First-principles data

Calculations on In2CS (space group P3m1) with PET-MAD-S 1.6+D3(BJ) (machine-learned potential) yield a softest optical mode frequency at q = 0 (negative if unstable) of 70.82 cm^-1.

Calculations on ZnSnPAs (space group #9) with DFT (PBE) yield a softest optical mode frequency at q = 0 (negative if unstable) of 69.00 cm^-1.

Calculations on Au2AgSn (space group #187) with PET-OMat-S (machine-learned potential) yield a softest optical mode frequency at q = 0 (negative if unstable) of 69.37 cm^-1.

Calculations on Ta2NbRu3 (space group #123) with DFT (PBEsol) yield a softest optical mode frequency at q = 0 (negative if unstable) of 68.72 cm^-1.

With DFT (PBEsol), we obtain for ordered Ta0.5Nb0.5C (space group #123) a softest optical mode frequency at q = 0 (negative if unstable) of 183.5 cm^-1.

Calculations on Al2CS (space group R3m) with PET-MAD-S 1.6 (machine-learned potential) yield a softest optical mode frequency at q = 0 (negative if unstable) of 73.66 cm^-1.

With PET-OMat-S (machine-learned potential), we obtain for cadmium tin phosphide (space group #156) a softest optical mode frequency at q = 0 (negative if unstable) of 48.69 cm^-1.

With PET-MAD-S 1.6 (machine-learned potential), we obtain for Ag2CuSn (space group Pmmn) a softest optical mode frequency at q = 0 (negative if unstable) of 49.51 cm^-1.

With r²SCAN+D3(BJ)-ATM, we obtain for NbMoReS6 (space group #8) a softest optical mode frequency at q = 0 (negative if unstable) of 118.2 cm^-1.

With MACE-MPA-0 (machine-learned potential), we obtain for IrPtGeSi (space group Pmn21) a softest optical mode frequency at q = 0 (negative if unstable) of 55.62 cm^-1.

Calculations on IrPtO4 (space group #65) with DFT (PBE) yield a softest optical mode frequency at q = 0 (negative if unstable) of -159.2 cm^-1.

With DFT (PBE), we obtain for TaNbP4 (space group Cm) a softest optical mode frequency at q = 0 (negative if unstable) of 156.8 cm^-1.